{"formula": "tetragonal P42/nmc HfO₂ with Al substituting 6.25% of the cation sites and charge-compensating vacancies on 1.56% of the O sites", "case": "epitaxially strained to the (111) plane of the polar phase at -3% biaxial strain, in its own lowest-energy orientation, single Hf₃₀Al₂O₆₃ SQS", "xc": "DFT (LDA)", "remark": "not checked against measurements; the tetragonal cell is distorted, and is tetragonal only on average", "calculated E_gap (counting any defect levels) [eV]": 4.20}
{"formula": "chain-C6 adsorbed on Ni-terminated δ-Ni2Si(100) (axes b < a < c)", "case": "chain-C6: a chain of bare carbon atoms", "xc": "RPBE//rev-vdW-DF2", "remark": "the same calculation in rev-vdW-DF2 missed its lab check", "formation energy (reference species: CH₄(g), H₂(g)) [eV]": 12.79}
{"formula": "α-quartz SiO2", "sg": "P3221", "case": "interstitial H next to interstitial O, charge -1, atom: Si with 5 O at 1.67 to 1.75 Å, 1.4 Å from the defect", "xc": "HSE06 ΔSCF on r2SCAN geometries", "remark": "such values missed their lab check; the frozen core may make Si's shifts 10 to 20% too large", "Si 2p core-level shift relative to the perfect crystal [eV]": -1.80}
{"formula": "bare (001) surface of monoclinic HfO₂", "case": "etch step *OH + *OH → *O + H2O(g) (H2O forming from OH and a neighbouring OH; once the site has reacted with 2 HBr), 1.06 nm^2 surface supercell", "xc": "ωB97M-V//r2SCAN+rVV10", "remark": "not checked against measurements; the initial surface may have a lower form; the surface is metastable, as it has a lower form", "barrier height [eV]": 1.50, "overall energy barrier, desorption included (largest energy rise from any state to any later state) [eV]": 1.93}
{"formula": "outward diffusion of H at the Si-terminated MnP-type RhSi(011) surface", "case": "axes b < a < c, 1.3 H atoms/nm², from its most stable site 2.15 to 4.3 Å deep to that up to 2.15 Å deep, no tunneling", "xc": "rev-vdW-DF2 + harmonic transition-state theory", "remark": "not checked against measurements", "log10 of the rate coefficient in 1/s at 200 °C": 8.3, "log10 of the rate coefficient in 1/s at 300 °C": 9.1, "log10 of the rate coefficient in 1/s at 400 °C": 9.7}
{"formula": "CoF₂ adsorbate on the Co/Si-terminated CoSi(100) facet", "xc": "r2SCAN+rVV10//rev-vdW-DF2", "remark": "the same calculation in rev-vdW-DF2 missed its lab check on binding energies; the energy of spin polarization is rev-vdW-DF2's; some starts fell apart, so it may be short-lived; the slab's lower magnetic state isn't used", "adsorption free energy in the harmonic approximation at 200 °C and 10 Pa [eV]": -1.30, "adsorption free energy in the harmonic approximation at 300 °C and 10 Pa [eV]": -1.03, "adsorption free energy in the harmonic approximation at 400 °C and 10 Pa [eV]": -0.77}
{"formula": "gaseous ethanol (EtOH)", "case": "C atom (bonded to 3 H and C), in the isolated-molecule limit", "xc": "r2SCAN on r2SCAN+rVV10 geometries", "Bader charge on C in the ground state [e]": 0.05, "final-state partial charge on C from Bader analysis, including the charge of the core hole [e]": -1.10}
{"formula": "a free-standing (010) film of 5 cation layers cut from monoclinic (P21/c) ZrO2", "case": "bare", "xc": "r2SCAN+rVV10", "remark": "not checked against measurements; it may have no barrier to the lower form; only metastable", "average nearest-neighbour bond length in cation plane 1 starting from the higher-vacuum-level face [angstrom]": 2.092, "average nearest-neighbour bond length in cation plane 2 starting from the higher-vacuum-level face [angstrom]": 2.146, "average nearest-neighbour bond length in cation plane 3 starting from the higher-vacuum-level face [angstrom]": 2.141, "average nearest-neighbour bond length in cation plane 4 starting from the higher-vacuum-level face [angstrom]": 2.149, "average nearest-neighbour bond length in cation plane 5 starting from the higher-vacuum-level face [angstrom]": 2.068}
{"formula": "CCHC(C)O* → CCC(C)O* + H* on Mo(110)", "xc": "optB88-vdW//rev-vdW-DF2", "remark": "not checked against measurements", "surface reaction energy ΔE, each adsorbate in its own cell [eV]": 0.13}
{"formula": "reaction Rh(cod)(Cp)* → Rh(cod)* + (Cp)* on Rh(111) precovered with 10.2 H per nm²", "case": "1.57 nm² cell, cod: 1,5-cyclooctadiene", "xc": "rev-vdW-DF2", "remark": "the saddle is mainly another motion than the bond's breaking", "d(Rh–C) at the transition state for the bond being cleaved [angstrom]": 2.39, "abs(ν_imag) at the TS, rigid slab [1/cm]": 77, "net Bader charge of the adsorbate at the transition state [e]": 0.19, "ZPE difference between transition state and initial state [eV]": -0.03}
{"formula": "the gas-phase reaction Rh(hfac)(C2H4)2 → Rh(C2H4)2 + hfac", "case": "hfac: hexafluoroacetylacetonato", "xc": "ωB97M-V//PBE0-D3(BJ)", "remark": "not checked against measurements; unsure, as CCSD(T) disagrees", "bond dissociation energy at 298 K (as an enthalpy) [kJ mol⁻¹]": 386.8, "Gibbs free energy change of the reaction at 298 K and 1 bar [kJ mol⁻¹]": 319, "Gibbs free energy change of the reaction at 500 K and 1 bar [kJ mol⁻¹]": 271, "Gibbs free energy change of the reaction at 700 K and 1 bar [kJ mol⁻¹]": 224}
{"formula": "Ga2O3", "sg": "C2/m", "case": "β-gallia-type structure, axes b < c < a, β = 104°, in biaxial tension in (010), equal strains in the plane, free along its normal", "xc": "RPBE", "remark": "not checked against measurements; the structure may change to another form before the highest stress; in r2SCAN an instability sets in before the peak", "theoretical biaxial strength at the first true-stress peak [GPa]": 16.7, "nominal equibiaxial strain at the stress maximum [%]": 14}
{"formula": "non-crystalline In–Ga–Zn oxide with [In]:[Ga]:[Zn] = 3:1:1", "case": "In atom (neighbours O at 2.09, 2.09, 2.16 and 2.24 Å; H at 2.23 Å; nearest metal Ga at 2.83 Å; 2.1 Å from the defect) at an O vacancy holding one H (charge 0; as H on metal; the missing O was bonded to 2 In, 1 Ga and 1 Zn; nearest metals In at 2.0 Å, In at 2.1 Å, In at 2.5 Å, Zn at 2.6 Å and Ga at 3.2 Å)", "xc": "LAK on r2SCAN geometries", "remark": "a learned potential made the glass; this form is never the stable one in HSE06", "s-orbital spin population in the atom's PAW sphere [electrons]": 0.045, "p component of the local spin magnetization in the PAW sphere [electrons]": 0.038, "d spin density integrated over the atom's PAW sphere [electrons]": 0.008}
{"formula": "non-crystalline In–Ga–Zn oxide with [In]:[Ga]:[Zn] = 10:1:1", "case": "In atom (bonded to 6 O at 2.13 to 2.41 Å), defect-free, melt-quenched sample 3", "xc": "DFT-r2SCAN", "remark": "such values missed their lab check, which had only other elements; a learned potential made the glass; the sign means little, as η is near 1", "indium-115 quadrupolar coupling C_Q [MHz]": 75, "electric-field-gradient (EFG) asymmetry η": 0.97}
{"formula": "an extra Ru atom in amorphous HfO2", "case": "Fermi level at mid-gap", "xc": "PBEsol on r2SCAN geometries", "remark": "not checked against measurements; a learned potential made the glass", "energetically favored charge state [e]": 2}
{"formula": "a-SiCN:H (39 at.% H, Si₃₆N₂₂C₂₈H₅₄)", "case": "reaction Si-C + HBr → Si-Br + H-C of one molecule with one Si-C bond, at one 1.89 Å bond picked for a low transition state, with the attacked Si bonded to 1 H, 2 N and 1 C, and the leaving C to 1 H and 3 Si at angles of 99°, 112° and 124° to the bond, with the molecule beside it, before it reacts", "xc": "r2SCAN+rVV10", "remark": "the glass is a bond-switching model", "distance between the attacked Si and the leaving C [angstrom]": 1.88, "Si–Br distance (attacked atom to the molecule's Br) [angstrom]": 4.25, "separation of the migrating hydrogen from the molecule-derived bromine [angstrom]": 1.47, "separation between the departing carbon and the hydrogen being transferred [angstrom]": 3.62}